Calculated properties

DFT-r2SCAN gives Zn3Ta4O13 (P-1) a mass density of 8.14 g/cm3, an E_compound − E_competing phases of 34 meV/atom and a crystal binding energy relative to isolated atoms of 6.30 eV atom⁻¹.

r2SCAN+rVV10 predicts that Sc7Sn2N6 (P63/mmc) has a net magnetization of 0.00 μB per atom.

DFT-HSE06 gives Ge2Si (P42/ncm) a theoretical smallest valence-to-conduction band separation at the same k-point of 2.07 eV and a theoretical Eg^SOC of 1.26 eV.

r2SCAN+rVV10, against HSE06's band edges gives tantalum at the molybdenum position in Mo2SiS6 (Cmm2) a tantalum acceptor depth relative to the valence band edge of 0.29 eV and an energy separation between the deepest defect level and the nearest band edge of 0.29 eV.

an optimally tuned hybrid (PBE-based) gives Mg8Be8PbSn15P32 (I-4) a SR exact-exchange weight from optimal tuning of 24.0 % and a spread of the Wannier function used for tuning of 3.39 Å².

DFT-r2SCAN predicts that a neutral missing platinum atom in PaPt8 (I4/mmm) has a total magnetic moment change ΔM upon vacancy formation of 0.00 μ_B.

DFT-r2SCAN gives Mn5AlB6 (Pmmm) a bulk modulus K of 181 GPa.

DFT-r2SCAN predicts that Pd6Sn2Si (P-62m) has a formation energy of -0.62 eV atom⁻¹.